| formula | symmetry | system | theory | remark | result |
|---|---|---|---|---|---|
| Ni2Al3 | P-3m1 | Ni_Al-V_Al pair | PBEsol + transition-state theory with r²SCAN vibrations | the same calculation in r2SCAN missed its lab check on diffusion in compounds; its lowest form is Ni vacancy plus 2 × Ni on Al's site; a lower path may exist | log10 D_defect (cm²/s) at 300 °C, in-plane (⊥ c) -15.9 |
| one Ca atom on free-standing graphene with a divacancy whose 4 rim atoms are replaced by N | - | at the transition state for passing through | r²SCAN+rVV10 | - | atom–sheet distance, measured from the sheet's mid-plane 0.00 angstrom; Bader charge of Ca 1.55 e; local magnetic moment on the Ca atom from Hirshfeld partitioning 0.00 Bohr magnetons; net spin moment 0 Bohr magnetons; d_min(Ca–N) 2.14 angstrom; d_min(Ca–C) 2.68 angstrom |